Computed values

crystal  space group  case  theory  remark  result
In3GaSe4  P-1  Cd substituting for In (site 3 of 3), 1 in 12  r²SCAN+D3(BJ)  doubtful: the moment doesn't fit the electron count, so bands are partly filled on this k-mesh  total magnetization of the cell 0.556 μ_B; maximum local spin moment 0.035 μ_B
Sr$_{3}$Mn$_{2}$FeO$_{9}$  P3m1  -  DFT-r2SCAN  doubtful  electronic DOS in a window of about ±0.4 eV centered on the Fermi energy 0.215 states/eV per atom; DOS spin polarization near E$_{F}$ 54.14 %